{"formula": "tetragonal Zr2Ni9Al", "sg": "P4/mmm, #123", "xc": "DFT-r2SCAN", "shear modulus G [GPa]": 89.5, "Young's modulus E [GPa]": 232, "Poisson's ratio σ": 0.30, "theoretical density [g/cm³]": 8.38, "bulk modulus of elasticity [GPa]": 192, "Ranganathan–Ostoja-Starzewski anisotropy index": 0.51}